Computed values

compound & system & theory & remark & A$_{iso}$(107Ag) of the atom with the highest spin population, q = +2 [MHz] \\
\hline
interstitial-type Ag defect near the boundary of non-crystalline HfO$_{2}$ on non-crystalline In$_{3}$GaZn$_{2}$O$_{8}$ & 0.5 Å into the amorphous In3GaZn2O8 from interface 2, bonded to 4 O at charge +3, bonded to 3 O + 1 Zn at charge +1 & hybrid DFT (HSE06) & one site in one model; this method missed its lab check & 66.2 \\